DFT results

Within r²SCAN+U, rhombohedral BaCo3C4O12 (space group R3, No. 146) is found to have a highest spin moment in any atom-centred sphere of 2.63 μB.

Within r²SCAN, Ga2Al2GeO8 (space group C2/m) is found to have an atomic volume of 10 Å^3/atom.

Within r²SCAN+rVV10, orthorhombic La4BaSb5 (space group Immm, No. 71) is found to have a plasma energy of 2.25 eV, an rms Fermi velocity ⟨v_F²⟩^(1/2) of 3.40 ×10⁵ m/s, a product of electrical resistivity ρ and carrier mean free path λ of 36.2 ×10⁻¹⁶ Ω m², a smallest principal plasma frequency of 1.97 eV, a maximum plasma energy ħω_p of 2.45 eV and a ρλ product along the best axis of 30.4 ×10⁻¹⁶ Ω m².

Within r²SCAN+U, Bi2CoO6 (space group Pnnm) is found to have a heat of formation of -1.1 eV atom⁻¹.

monoclinic NpSr2K3O6 (space group C2/m, No. 12) was studied in r²SCAN, where its effective density of states for holes at T = 300 K equals 9.3e+20 cm^-3, its energy separation to the next valence band of the same spin equals 0.48 eV and its magnitude of the VBM offset between spin channels equals 2.16 eV.

monoclinic Ag2Te3Se4 (space group C2/c, No. 15) was studied in r²SCAN+rVV10, where its Ag 4d orbital occupancy per atom equals 9.8, its occupied Ag 4d band center relative to the Fermi level equals -4.05 eV, its Te 5s orbital occupancy per atom equals 1.9, its occupied Te 5s band center relative to the Fermi level equals -11.30 eV, its Te 5p orbital occupancy per atom equals 3.8 and its occupied Te 5p band center relative to the Fermi level equals -3.23 eV.

orthorhombic CrInO4 (space group Cmcm, No. 63) was studied in r²SCAN+U, where its atomic volume equals 13 Å^3/atom.

C13H15ClO (space group P-1) was studied in r²SCAN+rVV10, where its average QTAIM atomic volume of C equals 9.9 Å3, its average QTAIM atomic volume of H equals 6.5 Å3, its average QTAIM atomic volume of O equals 17.7 Å3 and its average QTAIM atomic volume of Cl equals 29.4 Å3.

Within r²SCAN, Hf6NbBi2 (space group P-62m) is found to have a theoretical band gap including spin-orbit coupling of 0.00 eV.

Within r²SCAN+rVV10, monoclinic C5H5ClN2 (space group P21/c, No. 14) is found to have a heat of formation of -0.1 eV atom⁻¹.

Within r²SCAN, monoclinic Sr2B2O5 (space group P21/c, No. 14) is found to have a DOS effective mass md* of the conduction band of 0.51 m_0, an electron effective density of states (Nc) at 300 K of 9e+18 cm^-3, a ΔE to next CB of 0.66 eV, a hole effective mass of 5.1 m_0, a density of states effective mass of holes of 8.6 m_0 and an effective density of states for holes at T = 300 K of 6.3e+20 cm^-3.

Within r²SCAN, tetragonal Mo4V3Ti (space group P4/mmm, No. 123) is found to have a heat of formation of -0.1 eV atom⁻¹.